Calculated properties

| compound | symmetry | method | result |
|---|---|---|---|
| In2GaPAs2 | Cm | GGA-PBEsol | calculated energy gap between occupied and unoccupied states 0.108 eV |
| Sc2MgS4 | Fd-3m | GGA-PBEsol | E_form -1.82 eV per atom |